r2SCAN with semicore states run on amorphous form of InGaZnO₄, O atom (bonded to 2 In, 1 Ga and 1 Zn at 1.84 to 2.27 Å), pristine, quenched model 4 (remark: such values missed their lab check; a learned potential made the glass) finished: ¹⁷O quadrupolar coupling constant C_Q = -2.86 MHz